DFT results

When Sc2Ge2Te5 (P-3m1) is calculated with rev-vdW-DF2, the computed largest gap near EF is 0.645 eV and the computed occupied-unoccupied gap is 0.645 eV.
We ran GGA-PBE on barium strontium titanium oxide (BaSr2Ti3O9) (P-3m1) (remark: doubtful: it includes the strain energy of another functional's geometry) and found that its mixing energy relative to BaTiO3 and SrTiO3 in the Pm-3m structure is 3.898 meV atom⁻¹.
When ordered Sn0.5Ge0.5 (P-6m2) is calculated with DFT-LDA, the electronic DOS in a window of about ±0.2 eV centered on the Fermi energy is 0.051 states/eV per atom.
We ran GGA-PBEsol on a neutral O_i center in lead zirconium titanium oxide (Pb2ZrTiO6) (Pmm2) (30 atoms per supercell) and found that its maximum change in position of a host atom is 0.678 Å.